Calculated properties

According to rev-vdW-DF2, the surface reaction O$_{2}$(ad) → 2 O(ad) on Ru(0001) with coadsorbed C$_{2}$H$_{5}$ (2.9 nm⁻²) (simulation cell of 1.02 nm² in the surface plane) (remark: this method missed its lab check on clean surfaces' barriers; the layer rearranges into a higher form than its reference, and a lower one may exist; the search may have missed a lower arrangement of the layer; any barrier to entering the layer is left out; no saddle, as the path falls straight to the products) has an energy of the proposed path's top relative to the gas-phase reactant of -2.01 eV.
According to optB88-vdW//rev-vdW-DF2, MoOBr$_{4}$* dissociation to MoOBr$_{3}$* + Br* at the (111) surface of molybdenum (remark: the same calculation in rev-vdW-DF2 missed its lab check; no saddle, as the path falls straight to the products; a reactant or product has no intact minimum; further bonds break past the saddle) has an energy of the proposed path's top relative to the gas-phase reactant of -7.37 eV.